Computed values

## ordered Cd$_{0.5}$Zn$_{0.5}$S$_{0.25}$Te$_{0.75}$ [Pm], neutral Te-on-S antisite (TeS), 32-atom cell
hybrid DFT (HSE06) results
computed widest band gap in the vicinity of the Fermi level: 1.784 eV
computed energy separation between the highest filled and lowest empty states: 1.784 eV